the gas-phase dissociative ionization e⁻ + BH2(OEt) → BH(OEt) + H⁺ + 2 e⁻ was studied in ωB97M-V//ωB97X-D3(BJ) (remark: not checked against measurements), where its thermochemical reaction threshold ΔE(0 K) equals 17.92 eV. the gas-phase ion-pair formation e⁻ + AlH2Et → AlH2⁻ + C2H5⁺ + e⁻ was studied in B2GP-PLYP-D3(BJ)//ωB97X-D3(BJ) (remark: not checked against measurements), where its thermochemical reaction threshold ΔE(0 K) equals 10.35 eV. Within B2GP-PLYP-D3(BJ)//ωB97X-D3(BJ), the gas-phase ion-pair formation e⁻ + Ni(MeCp)(allyl) → Ni(allyl)⁺ + MeCp⁻ + e⁻ (remark: not checked against measurements) is found to have a thermochemical reaction threshold ΔE(0 K) of 8.94 eV. Within PBE0-D3(BJ)//ωB97X-D3(BJ), the gas-phase dissociative ionization e⁻ + PH(OMe) → P(OMe) + H⁺ + 2 e⁻ (remark: not checked against measurements) is found to have a thermochemical reaction threshold ΔE(0 K) of 16.68 eV.